Calculations on Ba2SH2 (space group P-3m1) with PBEsol (remark: without LO-TO splitting) yield a highest optical phonon frequency at Γ of 741 cm⁻¹.

With PBEsol, we obtain for TiVInC (space group P6_3mc) (remark: without LO-TO splitting) a highest optical phonon frequency at Γ of 679 cm⁻¹.

With r²SCAN, we obtain for Y4TeSe3F4 (space group Cm) (remark: doubtful) an electron band mass of 0.54 m_e.

Calculations on Ru2CoAl4 (space group R-3m) with r²SCAN+rVV10 yield an E_form of -0.46 eV per atom.